Simulation summary

| compound | space group | functional | remark | enthalpy of formation [eV/atom] |
|---|---|---|---|---|
| CsSr2F5 | I4/mmm | r²SCAN+rVV10+SOC | - | -3.79 |
| Ga2PSb | No. 160 | r2SCAN | - | -0.29 |
| Ag3Al | R-3m | HSE06 | - | -0.02 |
| AgBr6GeTl | No. 149 | AM05 | - | -0.54 |
| KPbTlBr6 (potassium lead thallium bromide) | No. 149 | LDA | doubtful: it includes the strain energy of another functional's geometry | -1.15 |
| O6Pb2SiTi | No. 123 | mBEEF | - | -2.19 |
| intermetallic Lu2RuNi3 | No. 166 | HSE06 | - | -0.35 |
| ScInN2 (scandium indium nitride) | No. 156 | PBEsol | - | -0.90 |
| InAl4P4As | R3m | r2SCAN | - | -0.63 |
| SrLaSi2 (strontium lanthanum silicide) | No. 26 | HSE06 | - | -0.61 |
| LiVOsSi (lithium vanadium osmium silicide) | No. 216 | HSE06 | doubtful: it includes the strain energy of another functional's geometry | -0.62 |
| YScIn2N4 | R-3m | PET-OMat-S+D3(BJ) (machine-learned potential) | - | -0.93 |
| SnPbTe2 (tin lead telluride) | No. 166 | r2SCAN | - | -0.38 |
| BrCs2HfI5 | No. 107 | AM05 | doubtful: it includes the strain energy of another functional's geometry | -1.40 |
| S5Sb2 | No. 15 | optB86b-vdW | doubtful: it includes the strain energy of another functional's geometry | -0.04 |
| Ca2F3H3O3Zn | No. 8 | PBEsol | - | -2.34 |
| intermetallic Pd5Al3 | No. 65 | rMS-RPBEl | doubtful: it includes the strain energy of another functional's geometry | -0.91 |
| As2F2O6Sn | No. 164 | optB86b-vdW | doubtful: it includes the strain energy of another functional's geometry | -1.50 |
| Nb2S3Se | No. 6 | r²SCAN+rVV10 | - | -1.22 |
| Cl2HgI2Pb2 | No. 8 | PBEsol | - | -0.80 |
| Na4SSe | No. 123 | MS2 | - | -1.16 |
| MgSe4SiTl2 | No. 121 | r2SCAN | - | -0.79 |
| AsCsMg2NaSb | No. 44 | PBEsol+D3(BJ) | doubtful: it includes the strain energy of another functional's geometry | -0.56 |
| Cl2I2Li3Na | No. 5 | HSE06 | doubtful: it includes the strain energy of another functional's geometry | -1.66 |
| AlBGaInP4 | No. 6 | vdW-DF2 | - | -0.27 |
| Ba2MgSe2Cl2 | I4/mmm | r²SCAN+rVV10+SOC | - | -2.29 |
| LiTaN2 (lithium tantalum nitride) | No. 122 | MS-B86bl | - | -0.88 |
| BaPdO3 (barium palladium oxide) | No. 186 | LDA | doubtful: it includes the strain energy of another functional's geometry | -1.76 |
| Ag2CdS2Se2Si | No. 7 | LAK | doubtful: it includes the strain energy of another functional's geometry | -0.58 |
| Ba4SbAs | P4/mmm | AM05 | - | -0.76 |
| AgGeSb | No. 186 | HSE06 | - | 0.24 |
| HfSe2Te2Ti | No. 6 | BEEF-vdW | - | -0.97 |